Simulation summary

[DFT-r2SCAN] Mg2ZnP2 [P3m1] (remark: signs depend on the cell's orientation): second-order non-linear optical coefficient d33 = 24.5 pm/V, second-order non-linear optical coefficient d22 = 8.73 pm/V, second-order non-linear optical coefficient d31 = 2.25 pm/V
[HSE06 with spin–orbit coupling] In2Ba3P4 [#15]: largest principal value of the undoped σ/τ tensor at 900 K = 0.00012 ×10¹⁸ per Ω m s, relaxation-time-normalized conductivity at 900 K (undoped, second-highest principal value) = 7.6e-05 ×10¹⁸ per Ω m s, smallest principal value of intrinsic σ/τ at 900 K = 6.3e-05 ×10¹⁸ per Ω m s